a mean-field microkinetic model on rev-vdW-DF2 (worse than guessing on published processes) gives thermal ALD of Rh on Rh(111) using Rh(CH2CHCH2)(CO)2 and H2 (doses: 10 Pa for 2 s then 100 Pa for 10 s, with 5 s purges) (remark: this model missed its lab check; the model has no sink for the precursor's carbon, so any that stays limits growth; self-limited growth) a net Rh growth per cycle at 100 °C of 0.34 atoms/nm² and a net Rh growth per cycle at 200 °C of 3.9 atoms/nm².
ωB97M-V//ωB97X-D3(BJ) predicts that gaseous HfBr2 (name: hafnium dibromide) (remark: spin-contaminated) has a multiplicity of the electronic ground state of 1.